wurtz-stannite CdCu2SiSe4 by HSE06 → photon energy at which the absorption coefficient reaches 10 μm⁻¹ 3.046 eV, reflectance at 589 nm 24.95 %, index of refraction at 589 nm 2.985, extinction coefficient κ (λ = 589 nm) 0.170, index of refraction at 193 nm 2.370, extinction coefficient κ (λ = 193 nm) 1.702
ε-MoO3 by HSE06 → photon energy at which the absorption coefficient reaches 10 μm⁻¹ 4.329 eV, reflectance at 589 nm 17.35 %, index of refraction at 589 nm 2.428, extinction coefficient κ (λ = 589 nm) 0.000, index of refraction at 193 nm 1.841, extinction coefficient κ (λ = 193 nm) 1.786 [experiment: MoO3 (Pnma): refractive index 2.3]
CBrN (I4mm), at 2 GPa by rev-vdW-DF2 → photon energy at which the absorption coefficient reaches 10 μm⁻¹ 5.528 eV, reflectance at 589 nm 9.573 %, index of refraction at 589 nm 1.896, extinction coefficient κ (λ = 589 nm) 0.000, index of refraction at 193 nm 1.839, extinction coefficient κ (λ = 193 nm) 1.347
chalcopyrite AlAgSe2 (I-42d), -0.8% uniaxial deformation along [110] by HSE06 → photon energy at which the absorption coefficient reaches 10 μm⁻¹ 3.907 eV, reflectance at 589 nm 18.39 %, index of refraction at 589 nm 2.502, extinction coefficient κ (λ = 589 nm) 0.000, index of refraction at 193 nm 2.456, extinction coefficient κ (λ = 193 nm) 1.633 [experiment: unstrained AlAgSe2 (chalcopyrite, I-42d): refractive index 2.47]
CdTiO3 (Pnma) by EV93 → photon energy at which the absorption coefficient reaches 10 μm⁻¹ 2.734 eV, reflectance at 589 nm 23.97 %, index of refraction at 589 nm 2.919, extinction coefficient κ (λ = 589 nm) 0.000, index of refraction at 193 nm 1.870, extinction coefficient κ (λ = 193 nm) 1.321
HfBaAs2O8 (P-3m1) by SCAN → photon energy at which the absorption coefficient reaches 10 μm⁻¹ 5.677 eV, reflectance at 589 nm 8.284 %, index of refraction at 589 nm 1.808, extinction coefficient κ (λ = 589 nm) 0.000, index of refraction at 193 nm 2.353, extinction coefficient κ (λ = 193 nm) 0.523
CsGeBr3 (P4/mmm) by HSE06 (remark: doubtful: the k-mesh, or the interpolation on it, may be too coarse) → photon energy at which the absorption coefficient reaches 10 μm⁻¹ 2.353 eV, reflectance at 589 nm 19.97 %, index of refraction at 589 nm 2.571, extinction coefficient κ (λ = 589 nm) 0.313
AlCu2BS4 (C2) by DSH → photon energy at which the absorption coefficient reaches 10 μm⁻¹ 4.472 eV, reflectance at 589 nm 18.59 %, index of refraction at 589 nm 2.516, extinction coefficient κ (λ = 589 nm) 0.000, index of refraction at 193 nm 2.501, extinction coefficient κ (λ = 193 nm) 1.431
AgSbS2 (Pnma), 3 GPa by GW (G₀W₀@PBEsol) → photon energy at which the absorption coefficient reaches 10 μm⁻¹ 2.309 eV, reflectance at 589 nm 36.11 %, index of refraction at 589 nm 4.010, extinction coefficient κ (λ = 589 nm) 0.084, index of refraction at 193 nm 1.871, extinction coefficient κ (λ = 193 nm) 1.837
BiBa2SbO6 (R-3), biaxial ε∥ = +0.5%, (0001) plane by PBEsol → photon energy at which the absorption coefficient reaches 10 μm⁻¹ 2.724 eV, reflectance at 589 nm 20.16 %, index of refraction at 589 nm 2.630, extinction coefficient κ (λ = 589 nm) 0.000, index of refraction at 193 nm 2.171, extinction coefficient κ (λ = 193 nm) 1.104
trigonal Se (P3121), +4.5% shear strain between [11-20] and [0001] by LDA (remark: doubtful: the result may owe much to the strain of another method's geometry) → photon energy at which the absorption coefficient reaches 10 μm⁻¹ 1.663 eV
AlGaSTeSe (P1) by r2SCAN → photon energy at which the absorption coefficient reaches 10 μm⁻¹ 2.898 eV, reflectance at 589 nm 23.23 %, index of refraction at 589 nm 2.861, extinction coefficient κ (λ = 589 nm) 0.000, index of refraction at 193 nm 1.994, extinction coefficient κ (λ = 193 nm) 2.175